scheelite-type barium tungsten oxide (space group I41/a) (+3% (001) biaxial strain) was studied in DFT (r2SCAN), where its computed smallest valence-to-conduction band gap at the same k-point equals 5.215 eV.

Within DFT (r2SCAN), InGaB2P3Sb (space group Cm) is found to have a volume per atom of 18 Å³ per atom.

Within LAK, Ca2PtAuP2 (space group P-6m2) (+1.5% (001) biaxial strain) is found to have a D(E) averaged from about 0.2 eV below to about 0.2 eV above EF of 0.219 states/eV per atom.

Within hybrid DFT (HSE06), GaAl2B2N5 (space group Cm) (shear strain of +5.4% between the [001] and [010] directions) is found to have a computed band gap of 4.2 eV.

Within DFT (PBEsol), Rb2ZrClI3Br2 (space group Cm) is found to have a bulk modulus of 10 GPa.

ordered Cs2AuSb0.5P0.5 (space group Amm2) was studied in DFT (PBEsol) (remark: doubtful), where its static relative permittivity equals 14.

Within optPBE-vdW, ordered WS0.5Te1.5 (space group P-3m1) (remark: doubtful: the gap is so narrow that the bands may be crossed or inverted) is found to have a computed smallest valence-to-conduction band gap at the same k-point of 0.957 eV.

Pt2Te (space group P63/mmc) was studied in DFT (r2SCAN), where its a-axis length equals 3.918 angstrom, its lattice parameter c equals 8.829 angstrom, its mass density equals 14.65 g/cc and its mean nearest-neighbour distance equals 2.693 angstrom.

Ni5AuPd2 (space group Cmmm) was studied in vdW-DF-cx (remark: doubtful: it includes the strain energy of another functional's geometry), where its formation energy from the elements equals 0.1 eV/atom.

KAgAu2Se2 (space group C2/m) was studied in DFT (r2SCAN), where its formation energy from the elements equals -0.5 eV/atom.

Within HSE12s, Ta3TiRh4 (space group I4/mmm) is found to have a frequency of the lowest Γ-point optical mode (negative values denote imaginary frequencies) of 71.82 1/cm.

Ba2ScZrO6 (space group Fm-3m) was studied in DFT (r2SCAN), where its volume per atom equals 15 Å³ per atom.